Pb2IBr2Cl (Pmn21) / r2SCAN+rVV10 / net spin moment 0.0 Bohr magnetons per atom